With PBEsol on HSE06 geometries, we obtain for Lu on Hf's site in monoclinic HfO2 (P21/c) (charge 0, spin 1/2, about C1 symmetry, nucleus: Hf with 7 O at 2.04 to 2.22 Å, 2.21 Å from the atom with the most spin) (remark: a lower, rearranged state exists; the isotropic part lacks core polarization) an isotropic ¹⁷⁷Hf hyperfine coupling a of -10.3 MHz and an axial ¹⁷⁷Hf hyperfine coupling b (A∥ = a + 2b) of -0.34 MHz.